formula, space group, system, functional, remark, extrinsic diffusion activation energy (fixed vacancy concentration) [eV]
MoN, Pnma, "Cr migration by the vacancy mechanism, on Mo's site, paired with a vacancy of Mo, axes b < c < a", PBEsol on r²SCAN geometries, "the same calculation in r2SCAN missed its lab check; the perfect host can distort, which makes this less sure", 2.59
RhAl, Pm-3m, "vacancy-assisted Re migration, replacing rhodium, with a rhodium-site vacancy as its partner", PBEsol on r²SCAN geometries, the same calculation in r2SCAN missed its lab check, 4.50